First-principles data

## Ru6CoRhAl8 (space group Cmmm)
PBEsol results
mixing enthalpy with respect to I4/mmm Ru3CoAl4 and I4/mmm Ru3RhAl4: 0.823 meV per atom